First-principles data

Cs3Ag2VCl9 (space group P-3m1) / r²SCAN+U+rVV10 / ΔE_f -1.58 eV/atom
Fe14 Si1 Zn1 (space group P4/mmm, no. 123) / r²SCAN / ΔE_f -0.05 eV/atom
As2 Pd2 Sr1 (space group P4/nmm, no. 129) / r²SCAN / ΔE_f -0.83 eV/atom
Hf2MnPt9 (space group P4/mmm) / r²SCAN / ΔE_f -0.95 eV/atom